DFT results

Calculations on BiInSe2 (P21/m) with r²SCAN+rVV10 yield a ΔH_f of -0.41 eV per atom.